Calculated properties

Crystal & Symmetry & Case & Functional & Trace of the relaxation volume tensor for q = +2, E$_F$ at the VBM [Å^3] & ΔV$_{rel}$ (q = +2, E$_F$ = E$_C$) [Å^3] & Strain derivative of the defect formation energy, dE_f/dε, for biaxial tension in the (001) plane, q = +2, E$_F$ at the VBM [meV/%] & dE^f/dε under [110] uniaxial tension, charge state +2, E$_F$ = E$_V$ [meV/%] \\
\hline
zinc-blende gallium arsenide & No. 216 & substitutional bismuth impurity at the gallium site (Bi$_{Ga}$), lowest-energy structure taken separately for each charge & DD-r2SCAN & 21.1 & 57.6 & -113 & -56 \\